DFT results

Within DFT-r2SCAN, Ti7WSnO (space group C2221, #20) is found to have a volume of 15.8 Å³/atom.